Computed values

At the DFT-PBE level, the (110) surface of CsCl-type MgPd in Pm-3m (4.5 Å film) shows a mean distance to the nearest neighbour of 2.708 Å, a distance between the film's outermost nuclei of 2.543 Å and a shortest distance between two atoms of 2.708 Å.